With r²SCAN+rVV10, we obtain for Ba3OsN3 [P63/m] a magnetic moment of 0.00 Bohr magnetons per atom. Calculations on Hf2Si2Zr [Pmc2_1, no. 26] with DFT (r2SCAN) yield a magnetic moment of 0.00 Bohr magnetons per atom. With DFT (r2SCAN), we obtain for AuBaLaS3 [Cmcm, no. 63] a magnetic moment of 0.00 Bohr magnetons per atom. Calculations on BN3ScZr3 [Pm-3m, no. 221] with DFT (r2SCAN) yield a magnetic moment of 0.00 Bohr magnetons per atom. Calculations on Ba3LaIr2O9 [P63/mmc] with DFT (r2SCAN) (remark: the magnetic order is undecided) yield a magnetic moment of 0.07 Bohr magnetons per atom. Calculations on HfLiNO [I4_1md, no. 109] with r²SCAN+rVV10 yield a magnetic moment of 0.00 Bohr magnetons per atom. With DFT (r2SCAN), we obtain for FeB-type thorium monosilicide a magnetic moment of 0.00 Bohr magnetons per atom. Calculations on Cu16FeS8Se24Sn8Zn7 [P1, no. 1] with DFT (r2SCAN) (remark: the magnetic order is undecided) yield a magnetic moment of 0.06 Bohr magnetons per atom. With r²SCAN+U, we obtain for MoO4Sc [P2/c, no. 13] a magnetic moment of 0.00 Bohr magnetons per atom. With DFT (r2SCAN), we obtain for AsPb2Pd3 [Cmc2_1, no. 36] a magnetic moment of 0.00 Bohr magnetons per atom. Calculations on SrIn2Bi2 [P63/mmc] with DFT (PBEsol) yield a magnetic moment of 0.00 Bohr magnetons per atom. With DFT (r2SCAN), we obtain for GeO8Zr3 [I-42m, no. 121] a magnetic moment of 0.00 Bohr magnetons per atom. With DFT (r2SCAN), we obtain for fresnoite-type O8Rb2V3 (remark: the magnetic order is undecided) a magnetic moment of 0.08 Bohr magnetons per atom. Calculations on AlCr2S4 [Fd-3m, no. 227] with DFT (r2SCAN) (remark: the magnetic order is undecided) yield a magnetic moment of 0.97 Bohr magnetons per atom. With DFT (r2SCAN), we obtain for O5Ti2Tl2 [C2/m, no. 12] a magnetic moment of 0.00 Bohr magnetons per atom. With DFT (r2SCAN), we obtain for In16O40Pb7Zr [Fmm2, no. 42] a magnetic moment of 0.00 Bohr magnetons per atom. Calculations on C2ErTa [R-3m, no. 166] with DFT (r2SCAN) (remark: 4f moments left out) yield a magnetic moment of 0.00 Bohr magnetons per atom. With DFT-LDA, we obtain for GeTa2 [Pnma, no. 62] a magnetic moment of 0.00 Bohr magnetons per atom. With r²SCAN+rVV10, we obtain for Ba2O7SrTi2 [I4mm, no. 107] a magnetic moment of 0.00 Bohr magnetons per atom. Calculations on monoclinic HfO2 [P21/c] with PBE0 yield a magnetic moment of 0.00 Bohr magnetons per atom. Calculations on HfLuN2 [R-3m, no. 166] with DFT (r2SCAN) yield a magnetic moment of 0.00 Bohr magnetons per atom. Calculations on O7Sr3Zr2 [Ccce, no. 68] with r²SCAN+rVV10 yield a magnetic moment of 0.00 Bohr magnetons per atom. With r²SCAN+rVV10, we obtain for Hf3O [R-3c, no. 167] a magnetic moment of 0.00 Bohr magnetons per atom. With DFT (r2SCAN), we obtain for B6Er2Ni21 [Fm-3m, no. 225] (remark: 4f moments left out) a magnetic moment of 0.03 Bohr magnetons per atom.